According to DFT-PBE, Ti3Co (Pm-3m) has a density of states within about 0.4 eV of the Fermi level of 1.708 states/eV per atom.